* amorphous Si3N4 with 4.3 NH2 and 4.3 NH per nm², TiI4 adsorbed, 1.16 nm² cell, gas at 10 Pa: transition-state theory on rev-vdW-DF2//r2SCAN+rVV10 (remark: not checked against measurements; one patch of a glass that a learned potential made; the slab has a lower form) log10(θ) at adsorption-desorption equilibrium for the intact molecule, 250 °C, reactions ignored -4.3
* a-SiO$_2$ with a surface OH coverage of 4.1 per nm², MoO2Cl2 adsorbed on a full inhibitor layer of tris(dimethylamino)(methyl)silane (bound by SiMe(NMe2)3 + H* → SiC5H15N2* + C2H7N; 1.4 per nm²), less one molecule per cell,, surface cell area 1.45 nm², p = 10 Pa: transition-state theory on r2SCAN+rVV10 (remark: not checked against measurements; one patch of a glass that a learned potential made; the slab has a lower form; with estimated vibrations) log10(θ) at adsorption-desorption equilibrium for the intact molecule, 400 °C, reactions ignored -7.3
* a-Al$_2$O$_3$ with a surface OH coverage of 7.2 per nm², MoCl5 adsorbed on a full inhibitor layer of ethanethiol (bound by EtSH + OH* → C2H5S* + H2O; 4.5 per nm²), less one molecule per cell,, surface cell area 1.11 nm², p = 10 Pa: transition-state theory on HSE06-D3(BJ)//r2SCAN+rVV10 (remark: not checked against measurements; one patch of a glass that a learned potential made; the slab has a lower form; with estimated vibrations) log10(θ) at adsorption-desorption equilibrium for the intact molecule, 400 °C, reactions ignored -2.9
* clean tungsten (110) surface, tetrakis(ethylmethylamido)hafnium adsorbed on a full inhibitor layer of aniline (bound by aniline → C6H6N* + ½ H2; 2.0 per nm²), surface cell area 1.48 nm², p = 10 Pa: transition-state theory on rev-vdW-DF2//r2SCAN+rVV10 (remark: not checked against measurements; with estimated vibrations) log10(θ) at adsorption-desorption equilibrium for the intact molecule, 250 °C, reactions ignored -8.0
* clean ruthenium (0001) surface, HfCl4 adsorbed on a full inhibitor layer of iodoethane (bound by EtI → C2H4* + I* + ½ H2; 2.5 per nm²), less one molecule per cell,, surface cell area 1.57 nm², p = 10 Pa: transition-state theory on rev-vdW-DF2//r2SCAN+rVV10 (remark: not checked against measurements; with estimated vibrations) log10(θ) at adsorption-desorption equilibrium for the intact molecule, 250 °C, reactions ignored 0.0
* a-HfO$_2$ with a surface OH coverage of 6.7 per nm², tetrakis(dimethylamido)hafnium adsorbed on a full inhibitor layer of hexanethiol (bound by HexSH + OH* → C6H13S* + H2O; 4.2 per nm²), surface cell area 1.19 nm², p = 10 Pa: transition-state theory on HSE06-D3(BJ)//r2SCAN+rVV10 (remark: not checked against measurements; one patch of a glass that a learned potential made; with estimated vibrations) log10(θ) at adsorption-desorption equilibrium for the intact molecule, 250 °C, reactions ignored -9.1
* TiN (100), bare, (2,4-dimethylpentadienyl)(ethylcyclopentadienyl)ruthenium adsorbed on a full inhibitor layer of butanethiol (bound by BuSH → C4H9S* + ½ H2; 5.6 per nm²), surface cell area 1.78 nm², p = 10 Pa: transition-state theory on optB88-vdW//r2SCAN+rVV10 (remark: not checked against measurements; the reference layer relaxed to a lower form; with estimated vibrations) log10(θ) at adsorption-desorption equilibrium for the intact molecule, 250 °C, reactions ignored -9.9